1. tetragonal Ir2NiRh (I-4m2): PBEsol Debye temperature from elastic constants 447.1 K
2. orthorhombic AlGaNSb (Pmc2_1): HSE06 Debye temperature from elastic constants 372.2 K
3. Rb2As2Cl3F5 (P1): PET-MAD-S 1.6 (machine-learned potential) Debye temperature from elastic constants 118.9 K
4. monoclinic CaK2S4Zr (P2/m): Hartree-Fock Debye temperature from elastic constants 361.8 K
5. rhombohedral Al3AsGaSb3 (R3m): PBEsol Debye temperature from elastic constants 291.2 K
6. cubic AgAlScY (F-43m): PBEsol Debye temperature from elastic constants 290.2 K
7. orthorhombic ReRh2 (Cmcm): PBEsol Debye temperature from elastic constants 462.0 K
8. ZnAl2Te4 (I-4): PBEsol Debye temperature from elastic constants 217.9 K
9. trigonal HKNaP (P3m1): PBEsol Debye temperature from elastic constants 274.7 K
10. TiMoPtAl3 (Amm2): HSE06 Debye temperature from elastic constants 446.4 K
11. SrAl2Y (Fm-3m): PBEsol Debye temperature from elastic constants 319.6 K
12. orthorhombic Al3InP3Sb (Amm2): PBEsol Debye temperature from elastic constants 355.5 K